Task: estimate the RPBE result for copper diffusing along a symmetric Σ3 (111)[1-10] tilt boundary in FCC aluminum (remark: the same calculation in r2SCAN missed its lab check).
Answer: migration energy of the Cu–vacancy pair on Al sites along [1-10] 0.44 eV, migration energy of the Cu–vacancy pair on Al sites along [11-2] 0.44 eV, energy barrier for Cu interstitial or interstitialcy migration along [1-10] 0.41 eV and energy barrier for Cu interstitial or interstitialcy migration along [11-2] 0.41 eV